Crystal & Space group & Case & Theory & Remark & Indium-115 isotropic HFC constant [MHz] & Axial hyperfine parameter b for indium-115 (with A∥ = a + 2b) [MHz] \\
\hline
bixbyite In2O3 & Ia-3 & Mg on In's site next to a vacancy of In, charge -1, spin 1/2, on the In site with 6 O at a mean 2.18 Å and the In site with 6 O at a mean 2.19 Å, about C1 symmetry, nucleus: In with 6 O at 2.11 to 2.47 Å, 2.47 Å from the atom with the most spin & DD-PBE0 on HSE06 geometries & the isotropic part lacks core polarization & -36.2 & -0.43 \\
InGaZnO$_{4}$ & P2/m & Mg$_{\mathrm{Zn}}$–F$_{\mathrm{i}}$ pair, Ga and Zn ordered in rows, charge 0, spin 1/2, about C1 symmetry, nucleus: In with 6 O at 2.16 to 2.23 Å, 5.09 Å from the atom with the most spin & r2SCAN on HSE06 geometries & a lower, rearranged state exists; the isotropic part lacks core polarization & -7.49 & -0.17 \\